- NiAs-type LaI: r2SCAN meta-GGA density 6.58 g/cm³, cohesive energy 3.85 eV/atom, states at Fermi level 0.45 per eV per atom